When delafossite copper aluminum oxide [R-3m] (temperature: 300, mass of: Cu, mass: 6.9) is calculated with Boltzmann equation in r2SCAN, with Cu's mass set to 6.9, the coherence fraction κ_C/(κ_P + κ_C) at 300 K from r2SCAN BTE calculations with one element's mass modified is 0.27 %, the four-phonon contribution to the total scattering rate of heat-carrying phonons at 300 K with one element's mass modified (BTE, r2SCAN) is 9.4 %, the phonon mean free path at 50% cumulative lattice thermal conductivity at 300 K (BTE, r2SCAN, one element's mass changed) is 80.8 nm, the a-axis lattice thermal conductivity κ_lat at 300 K with mass substitution on one element (r2SCAN, phonon BTE) is 58.41 W m-1 K-1, the r2SCAN lattice thermal conductivity κ_lat in the b direction at 300 K from the Boltzmann transport equation with one element's mass altered is 58.41 W m-1 K-1 and the c-axis lattice thermal conductivity at 300 K from the Boltzmann transport equation in r2SCAN with the atomic mass of one element altered is 70.52 W m-1 K-1.